Calculated properties

DFT-PBEsol run on monoclinic Fe8Al2Si (space group C2/m), (001)-oriented surface, 15.8 Å film finished: mean NN distance = 2.355 Å, vertical distance between the film's topmost and bottommost nuclei = 14.98 Å, minimum atomic pair distance r_min = 2.281 Å
DFT-r2SCAN run on Mg4PtPdGe2 (space group P-6m2), (11-20) surface, 10.9 Å film finished: mean NN distance = 2.629 Å, vertical distance between the film's topmost and bottommost nuclei = 9.170 Å, minimum atomic pair distance r_min = 2.416 Å
DFT-PBEsol run on RuCo2PtAl4, slab cut parallel to the (11-20) plane, about 8 Å thick ({110} on the underlying cubic axes), with Ge for the outermost Al finished: mean NN distance = 2.482 Å, thickness between the outermost atoms = 6.693 Å, substituent–host nearest-neighbor distance in the film = 2.507 Å
DFT-r2SCAN run on tetragonal Nb6PtGa (space group I4/mmm), (100)-oriented surface, 7.1 Å film finished: mean NN distance = 2.736 Å, vertical distance between the film's topmost and bottommost nuclei = 5.535 Å, minimum atomic pair distance r_min = 2.674 Å
DFT-r2SCAN run on orthorhombic CrCo (space group Pmma), (001)-oriented surface, 17.2 Å film finished: mean NN distance = 2.403 Å, vertical distance between the film's topmost and bottommost nuclei = 15.52 Å, minimum atomic pair distance r_min = 2.342 Å
DFT-r2SCAN run on cubic BaIrGe (space group P2_13), (001)-oriented surface, 6.7 Å film finished: mean NN distance = 2.567 Å, vertical distance between the film's topmost and bottommost nuclei = 5.567 Å, minimum atomic pair distance r_min = 2.314 Å
DFT-r2SCAN run on monoclinic Ca8Mg2Rh (space group C2/m), (001)-oriented surface, 6.7 Å film finished: mean NN distance = 3.075 Å, vertical distance between the film's topmost and bottommost nuclei = 4.991 Å, minimum atomic pair distance r_min = 2.781 Å
DFT-PBEsol run on CoPt3Ni2 (space group C2/m), (010) surface, 8.0 Å film finished: mean NN distance = 2.491 Å, vertical distance between the film's topmost and bottommost nuclei = 6.540 Å, minimum atomic pair distance r_min = 2.411 Å
DFT-r2SCAN run on tetragonal TaRh2Al (space group P4/mmm), (110)-oriented surface, 10.2 Å film finished: mean NN distance = 2.597 Å, vertical distance between the film's topmost and bottommost nuclei = 8.408 Å, minimum atomic pair distance r_min = 2.538 Å
DFT-r2SCAN run on tetragonal MgSc5Ir4 (space group P4/mmm), (110)-oriented surface, 6.6 Å film finished: mean NN distance = 2.720 Å, vertical distance between the film's topmost and bottommost nuclei = 4.752 Å, minimum atomic pair distance r_min = 2.621 Å
DFT-r2SCAN run on MgZn6Ga2 (space group Immm), (010) surface, 3.7 Å film finished: mean NN distance = 2.619 Å, vertical distance between the film's topmost and bottommost nuclei = 2.635 Å, minimum atomic pair distance r_min = 2.514 Å
DFT-r2SCAN run on La2Pd6P (space group R-3m), (0001) surface, 11.3 Å film finished: mean NN distance = 2.508 Å, vertical distance between the film's topmost and bottommost nuclei = 8.771 Å, minimum atomic pair distance r_min = 2.380 Å